Computed values

crystal; case; method; shortest distance from the molecule's Si to the surface's Cu [Å]; shortest distance from the molecule's H to the surface's Cu [Å]; elongation of the molecule's most stretched Si-H bond on adsorption [%]; net Bader charge of the adsorbed molecule [e]
clean (111) surface of copper; SiH4 adsorbed, surface cell area 0.88 nm²; r²SCAN+rVV10; 2.35; 1.61; 14; -0.09